Simulation summary

| compound | symmetry | functional | calculated band-gap energy [eV] |
|---|---|---|---|
| ZnGeAsP | I2_12_12_1 | HSE06 | 1.6 |